First-principles data

Ag2H2F5 (#71) by r²SCAN → density of states within about 0.2 eV of the Fermi level 0.542 states/eV per atom
HfPd12In3 (#123), Pt_Pd defect (site 2 of 5), site fraction 1/24 by HSE06 (remark: doubtful: it includes the strain energy of another functional's geometry) → substitution energy 0.2 eV
HfAgZn14 (#38) by optB88-vdW → density of states within about 0.4 eV of the Fermi level 0.292 states/eV per atom
Au3SnSb2 (#139), neutral Vac_Au defect (next to 5 Sb and 1 Sn), 30-atom cell, chemical potentials of the pure elements by MACE-MPA-0 (machine-learned potential) → formation energy 0.4 eV
Cu4CrSe4 (I-42m), In substituting for Cr, 1 in 4 by PBEsol → lattice constant a 5.515 Å, lattice constant c 11.26 Å, mean distance from the doped site to its 4 nearest neighbours 2.599 Å, change in volume per atom 2.031 %
FeGe2 (I4/mcm) by SCAN+rVV10 → density of states within about 0.4 eV of the Fermi level 0.397 states/eV per atom, spin polarisation near the Fermi level -6.82 %, largest spin moment on one atom 1.660 μB; vs experiment: ordered moment 1 μB (for Fe, 4.2 K, approximate)
LaY2Fe9 (R-3m), neutral Fe vacancy (site 1 of 3), 36-atom cell, from the pure elements by r²SCAN (remark: doubtful: it includes the strain energy of another functional's geometry) → formation energy 2.0 eV
VRh3 (P63/mmc), neutral Rh vacancy, 24-atom cell by r²SCAN → mean outward shift of the defect site's first shell of neighbours -0.032 Å, largest shift of a host atom 0.059 Å
Mg4NiCu2 (#166), (0001) surface, t_film = 7.0 Å by HSE06 → density of states within about 0.2 eV of the Fermi level 0.500 states/eV per atom
MnPt3 (#194), (0001) surface, t_film = 11.2 Å by GAM → density of states within about 0.2 eV of the Fermi level 0.960 states/eV per atom, largest spin moment on one atom 4.187 μB
VCoNi2Si5 (#44), (010) surface, t_film = 3.8 Å by PBEsol (remark: doubtful: the gap is so narrow that the bands may be crossed or inverted) → theoretical band gap 0.0 eV
NbNi2 (Cmcm) by MACE-MPA-0 (machine-learned potential) → shear modulus (Hill average) 68.01 GPa, Young's modulus (Hill average) 179.7 GPa, Poisson's ratio (Hill average) 0.321, longitudinal speed of sound in a polycrystal 5.446 km/s, transverse speed of sound in a polycrystal 2.795 km/s, elastic Debye temperature 392.7 K